{"compound": "β-Si3N4(0001) with 6.0 NH2 and 6.0 NH per nm²", "system": "band of the antisymmetric N-H stretch of NH2 bonded to Mo (one mode per cell) at the reacting site after the step N-MoCl4* + NH3 → N-MoCl3(NH2)* + HCl (earlier: MoCl5 binds at N-H and loses Cl as HCl; one surface proton had also moved), 1.5 nm² cell", "method": "rev-vdW-DF2", "remark": "not checked against measurements; the product may have lower forms", "infrared intensity (per cell, field normal to the surface) [km/mol]": 0.0}
{"compound": "otherwise unpassivated Si(001)-2×1 surface", "system": "band of the bend of GeH bonded to Ge and two Si (2 modes per cell) at the reacting site before the step Cl* + H* → HCl(g) (at the two atoms of one dimer (Ge-Cl and Ge-H)), 2.4 nm² cell", "method": "PBEsol", "remark": "not checked against measurements; rough, from few k-points", "infrared intensity (per cell, summed over both in-plane directions) [km/mol]": 840}
{"compound": "amorphous SiO₂ slab bearing 4.1 OH per square nanometer of surface", "system": "band of the symmetric C-H stretch of CH2 bonded to C and Si (mixed with the symmetric C-H stretch of CH2 bonded to two C; one mode per cell) at the reacting site after the step O-H* + Si(nPr)Cl3 → O-Si(nPr)Cl2* + HCl, 1.5 nm² cell", "method": "PBEsol", "remark": "not checked against measurements; one small patch, and a learned potential made the glass; the product may have lower forms; rough, from few k-points", "infrared intensity (per cell, summed over both in-plane directions) [km/mol]": 2.9}
{"compound": "uncovered (111) face of copper", "system": "band of the Cu-S stretch of S bonded to C and two Cu (mixed with the skeletal bend at S bonded to C and two Cu; skeletal bend at CH2 bonded to C and S; one mode per cell) at the reacting site after the step EtSH → SEt* + H* (EtSH dissociates at a bond to H), 0.9 nm² cell", "method": "rev-vdW-DF2", "remark": "not checked against measurements; the product may have lower forms", "infrared intensity (per cell, field normal to the surface) [km/mol]": 1.6}
{"compound": "hydroxylated alpha-Al₂O₃ (0001) carrying 15.3 × 10¹⁴ bridging OH/cm²", "system": "band of the antisymmetric deformation of CH3 bonded to C (mixed with the antisymmetric deformation of CH3 bonded to O; 4 modes per cell) at the reacting site after the step O-H* + Hf(MeCp)2Me(OMe) → O-Hf(MeCp)2(OMe)* + CH4, 1.4 nm² cell", "method": "r2SCAN+rVV10", "remark": "not checked against measurements; the product may have lower forms", "infrared intensity (per cell, field normal to the surface) [km/mol]": 12}
{"compound": "otherwise H-covered Ge(001)-2×1, with its top layer of Si", "system": "band of the bend of H bonded to two Si (the lower in wavenumber of 2 such; one mode per cell) at the reacting site after the step Cl* + H* → HCl(g) (with both atoms from the first of two neighbouring top atoms that aren't dimerised (SiH-Cl and SiH-H); each site atom also has an outer H), 2.6 nm² cell", "method": "PBEsol", "remark": "not checked against measurements; the product may have lower forms", "infrared intensity (per cell, field normal to the surface) [km/mol]": 0.0}
{"compound": "hydroxyl-terminated monoclinic HfO₂(-111) with 2.3 terminal and 2.3 bridged OH per nm²", "system": "band of the antisymmetric deformation of CH3 bonded to Si (6 modes per cell) at the reacting site after the step O-H* + SiMe3Cl → O-SiMe3* + HCl, 1.3 nm² cell", "method": "rev-vdW-DF2", "remark": "not checked against measurements; the product may have lower forms", "infrared intensity (per cell, field normal to the surface) [km/mol]": 6.0}
{"compound": "mixed adlayer of H₂S, SH and H on sphalerite-structure ZnS(110), formed by adsorbing one molecule per top-layer Zn and dissociating a third of the molecules", "system": "band of the rock of SH2 bonded to Zn (mixed with the bend of SH bonded to Zn; the lower in wavenumber of 2 such; 3 modes per cell), 1.2 nm² cell", "method": "PBEsol", "remark": "not checked against measurements", "infrared intensity (per cell, field normal to the surface) [km/mol]": 1.8}
{"compound": "uncovered (0001) face of ruthenium", "system": "band of the rock of NH2 bonded to two Ru (one mode per cell) at the reacting site after the step NH3 → NH2* + H* (NH3 dissociates at a bond to H), 1.0 nm² cell", "method": "PBEsol", "remark": "not checked against measurements; the product may have lower forms", "infrared intensity (per cell, field normal to the surface) [km/mol]": 0.0}
{"compound": "NH₂/NH₃-terminated GaN(0001) (3:1 ratio, all surface Ga atoms capped)", "system": "band of the scissor of NH2 bonded to Ga (mixed with the antisymmetric deformation of NH3 bonded to Ga; the 2nd highest in wavenumber of 4 such; 3 modes per cell), 1.0 nm² cell", "method": "PBEsol", "remark": "not checked against measurements; the slab has an unscreened polarization field", "infrared intensity (per cell, field normal to the surface) [km/mol]": 1.3}
{"compound": "clean AlN(10-10)", "system": "band of the N-N stretch of NH bonded to Al and N (mixed with the skeletal bend at Al bonded to four N; one mode per cell) at the reacting site after the step N2H4(g) → N2H3* + H* (at two bonded surface atoms (bare Al and bare N)), 1.2 nm² cell", "method": "PBEsol", "remark": "not checked against measurements; the product may have lower forms", "infrared intensity (per cell, field normal to the surface) [km/mol]": 13}
{"compound": "hydrogen-terminated 4H-SiC(000-1) surface with bilayer-high steps", "system": "band of the bend of SiH bonded to three C (2 modes per cell) at the reacting site before the step SiH2(g) + H* → SiH3* (at a surface Si atom at a step's edge; with very narrow terraces), 2.6 nm² cell", "method": "rev-vdW-DF2", "remark": "not checked against measurements; less sure, as it couples to atoms that were held", "infrared intensity (per cell, field normal to the surface) [km/mol]": 18}